Simulation summary

- alpha-SnO in P4/nmm: rev-vdW-DF2 (remark: doubtful: it includes the strain energy of another functional's geometry) formation energy -1.5 eV atom⁻¹; vs observed: formation enthalpy = -286 kJ/mol (tetragonal)
- ordered Mg0.5Zn0.5Te in P3m1, trigonal: PET-OMAD-S+D3(BJ) (machine-learned potential) formation energy -0.5 eV atom⁻¹
- Zr3C2N in Immm, orthorhombic: GGA-PBE formation energy -1.3 eV atom⁻¹
- BaSrZr2O6 in Amm2, orthorhombic: AM05 formation energy -3.4 eV atom⁻¹
- Bi2SbAsSeTe5 in Pm, monoclinic: LDA (remark: doubtful: it includes the strain energy of another functional's geometry) formation energy -0.2 eV atom⁻¹
- InAl2P3 in Imm2, orthorhombic: r²SCAN formation energy -0.6 eV atom⁻¹
- NbMoS4 in C2/m, monoclinic: PET-OMAD-S (machine-learned potential) (remark: doubtful: it includes the strain energy of another functional's geometry) formation energy -1.1 eV atom⁻¹
- NaAgBi2O6 in R3, rhombohedral: SevenNet-l3i5 (machine-learned potential) formation energy -0.9 eV atom⁻¹